{"formula": "ScInO3", "sg": "R-3", "case": "(11-20) surface plane, 10.7 Å thick film", "xc": "HSE", "theoretical band gap [eV]": 3.9}